Calculated properties

ordered W0.75Mo0.25O3 [No. 107], -2% biaxial strain in the (001) plane / DFT-PBEsol (remark: doubtful) / hole effective mass (harmonic mean over directions): 1.564 m_0
ZnFePBr [No. 6], -0.8% biaxial strain in the (100) plane / DFT-PBE / volume per atom: 18.6 A^3/atom
zinc-blende iron mononitride [No. 216], +2.4% biaxial strain in the (001) plane, other dimensions held / DFT-PBE / lowest ω_opt(Γ) (< 0 if imaginary): 575.4 cm⁻¹
Ni2In-type SnMn2, +1% uniaxial strain along [1-100] / DFT-PBE / net spin moment: 2.01 Bohr magnetons per atom [experiment: unstrained SnMn2 (P63/mmc): saturation moment per atom = 0.9 μB]
TlCuMnO2 [Pnma] / PBE+U / formation energy: -0.87 eV atom⁻¹
AlFeBi2O6 [No. 146] / DFT-PBEsol / lowest ω_opt(Γ) (< 0 if imaginary): 87.33 cm⁻¹
vanadium(IV) oxide (VO2) [No. 88], on the lattice of NbO2 / DFT-r2SCAN / maximum local spin moment: 0.840 μ_B
MgPb3Se4 [No. 166] / GFN1-xTB (tight binding) / single-crystal elastic constant C44: 50.15 GPa / Poisson's ratio (Hill): 0.330 / polycrystalline P-wave velocity: 3.877 km s⁻¹ / transverse elastic wave velocity in the polycrystal: 1.955 km s⁻¹ / θ_D from the mean sound velocity: 224.7 K
AlFeNAs [No. 156] / DFT-r2SCAN (remark: not the ground state) / net spin moment: 1.08 Bohr magnetons per atom
VGe2Bi [No. 160] / rev-vdW-DF2 / cell parameter a: 3.545 Å / unit-cell parameter c: 23.85 Å / ρ: 7.777 g cm⁻³ / mean distance to the closest neighbouring atom: 2.634 Å
Ga4Ag3 [No. 38] / PET-MAD-S 1.6 (machine-learned potential) / formation energy: 0.08 eV atom⁻¹
Cd6S2Se3Te [P31m], +1.2% uniaxial strain along [0001] / Stillinger-Weber (force field) / ΔE vs. the undeformed cell: 1.097 meV per atom / uniaxial tensile stress (negative in compression): 1.062 GPa